{"compound": "LaIn", "system": "(110)-oriented slab, ~14 Å thick, outermost In replaced by Ga", "method": "AM05", "density of states within about 0.2 eV of the Fermi level [states/eV per atom]": 0.886}
{"compound": "h-BN", "space_group": "P63/mmc", "method": "HSE06", "computed widest gap near the Fermi level [eV]": 5.521, "computed gap between filled and empty levels [eV]": 5.521, "expt.": "band gap 5.97 eV (h-BN, approximate)"}
{"compound": "Rb2HOCl", "space_group": "P21/m", "system": "(010) surface, 8.8 Å film", "method": "mTASK", "remark": "doubtful: the result may have an error that comes from the set-up or the analysis", "computed smallest direct gap [eV]": 4.969}
{"compound": "rhombohedral La2CoMnO6", "system": "(11-20) slab, d_slab = 10.9 Å", "method": "r2SCAN", "mean distance to the nearest neighbour [Å]": 1.986, "distance between the film's outermost nuclei [Å]": 10.20, "shortest distance between two atoms [Å]": 1.813}
{"compound": "BaAlSiF", "space_group": "P4/nmm, No. 129", "system": "(100) slab, d_slab = 12.6 Å", "method": "HSE12+SOC", "computed band gap [eV]": 0.4}
{"compound": "FeF2", "space_group": "Pbcn, No. 60", "method": "HSE06", "remark": "not the ground state", "magnetic moment [μB per atom]": 1.3, "expt.": "FeF2 (amorphous): saturation moment per atom 1.3 μB (film, approximate; saturated at high field, below 21 K, magnetization)"}
{"compound": "Ag4Zn5", "space_group": "I4/mmm, No. 139", "system": "Zn-site In (In_Zn) (next to 4 Ag and 8 Zn), 1 of 15 replaced", "method": "HSE12s", "density of states within about 0.4 eV of the Fermi level [states/eV per atom]": 0.212}
{"compound": "CaF2-type UN2", "system": "(111) slab, d_slab = 9.0 Å", "method": "PBEsol", "computed band gap [eV]": 0.9}
{"compound": "Sr3In2P4", "space_group": "Pnnm", "system": "(001) surface, 8.6 Å film", "method": "PBEsol", "electron affinity [eV]": 3.2}
{"compound": "CuMnSnSe4", "space_group": "Imma, No. 74", "system": "neutral Sn-on-Mn antisite (Sn_Mn), calculated in a cell of 28 atoms", "method": "AM05", "density of states within about 0.4 eV of the Fermi level [states/eV per atom]": 0.323, "spin polarisation near the Fermi level [%]": -19.81, "net spin moment of the cell [μB]": 7.645, "largest spin moment on one atom [μB]": 3.590}
{"compound": "Sc3Si2", "space_group": "P4/mbm, No. 127", "system": "neutral Sc vacancy (V_Sc) (4-fold site), calculated in a cell of 30 atoms", "method": "PBEsol", "density of states within about 0.4 eV of the Fermi level [states/eV per atom]": 0.902}
{"compound": "NiV2S4", "space_group": "C2/m, No. 12", "system": "(001) slab, d_slab = 10.4 Å", "method": "HSE06", "work function [eV]": 5.3}